Calculated properties

[PBEsol] WCrO4 (space group P-42_1m), neutral lithium in an interstitial position, 24 atoms/cell: largest shift of a host atom = 0.151 Å
[PBEsol] Li2IrReO6 (space group R3), neutral Li interstitial, 40-atom cell: largest shift of a host atom = 0.534 Å
[r2SCAN] BiScAl2O6 (space group R3), neutral Li interstitial, 40-atom cell: largest shift of a host atom = 1.144 Å
[PBE] rock salt HfN (space group Fm-3m), neutral native nitrogen interstitial, 32 atoms/cell: largest shift of a host atom = 0.331 Å
[r2SCAN] YPtBi (space group F-43m), neutral native bismuth interstitial, 24 atoms/cell: largest shift of a host atom = 0.171 Å
[PBEsol] InGaAl4P4As2 (space group C2), neutral native gallium interstitial, 48 atoms/cell: largest shift of a host atom = 0.152 Å
[r2SCAN] TiIr2Al (space group P4/mmm), neutral oxygen in an interstitial position, 32 atoms/cell: largest shift of a host atom = 0.350 Å
[r2SCAN] Sr2HfSnO6 (space group C2/m), neutral vacant oxygen site (4-fold site), 30 atoms/cell: largest shift of a host atom = 0.424 Å
[PBEsol] TlInTe5 (space group I-4), neutral native thallium interstitial, 28 atoms/cell: largest shift of a host atom = 0.446 Å
[PBEsol] Al2B3N5 (space group C2), neutral vacant nitrogen site (site 2 of 3), 30 atoms/cell: largest shift of a host atom = 0.240 Å
[PBE] H-phase Ti2AlN, neutral carbon in an interstitial position, 32 atoms/cell: largest shift of a host atom = 0.179 Å
[r2SCAN] fcc Co, neutral carbon in an interstitial position, 27 atoms/cell: largest shift of a host atom = 0.096 Å
[PBEsol] Tl3SbS3 (space group R3m), neutral native sulfur interstitial, 28 atoms/cell: largest shift of a host atom = 1.282 Å
[PBEsol] K2TaNbO6 (space group P4/mmm), neutral hydrogen in an interstitial position, 30 atoms/cell: largest shift of a host atom = 0.182 Å
[PBEsol] CrCS (space group Pmn2_1), neutral vacant carbon site, 24 atoms/cell: largest shift of a host atom = 1.255 Å
[LDA] SiSn (space group P1), neutral hydrogen in an interstitial position, 32 atoms/cell: largest shift of a host atom = 0.523 Å